Compound & Symmetry & Method & Result \\
\hline
TiPt & Pnma & GGA-PBEsol & full-QHA α_V/3 at 300 K (PBEsol) 7.9 ppm/°C; PBEsol share of the thermal expansion from γ > 0 modes offset by γ < 0 modes at 300 K 0.0 % \\
Ni₃Al₇ & Im-3m & PBEsol, fully quasi-harmonic & full-QHA α_V/3 at 300 K (PBEsol) 11.1 ppm/°C \\
Ga₂HfO₄ & P2/m & PBEsol, fully quasi-harmonic & full-QHA α_V/3 at 300 K (PBEsol) 2.8 ppm/°C \\
Mg₄Zr₅Ni₆ & Amm2 & PBEsol, fully quasi-harmonic & full-QHA α_V/3 at 300 K (PBEsol) 11.1 ppm/°C \\
ThHfN₃ & Pbam & GGA-PBEsol & full-QHA α_V/3 at 300 K (PBEsol) 5.1 ppm/°C; PBEsol thermal expansion mode cancellation ratio −α_neg/α_pos at 300 K 0.0 % \\
yttrium niobate (YNbO₄) & P2/c & GGA-PBEsol & full-QHA α_V/3 at 300 K (PBEsol) 7.9 ppm/°C; PBEsol thermal expansion mode cancellation ratio −α_neg/α_pos at 300 K 2 % \\
Zr₃Ir₂Al & Fd-3m & PBEsol, fully quasi-harmonic & full-QHA α_V/3 at 300 K (PBEsol) 8.6 ppm/°C \\
CaLu₂O₄ & Fd-3m & PBEsol, fully quasi-harmonic & full-QHA α_V/3 at 300 K (PBEsol) 6.9 ppm/°C \\
VRuRhZn & P4/nmm & PBEsol, fully quasi-harmonic & full-QHA α_V/3 at 300 K (PBEsol) 8.5 ppm/°C \\